Q: What does transition-state theory on r2SCAN+rVV10 give for the reaction Ge-Se + HCl → Ge-Cl + H-Se of one molecule with one Ge-Se bond in amorphous GeSe2 (at one 2.35 Å bond picked as typical, with the attacked Ge bonded to 4 Se, and the leaving Se to 2 Ge at an angle of 107° to the bond) (remark: not checked against measurements; a learned potential made the glass; the highest of 2 saddles; no tunnelling or back reaction)?
A: The log10 of the prefactor in s⁻¹ (including the zero-point term, 900 °C) is 13.0.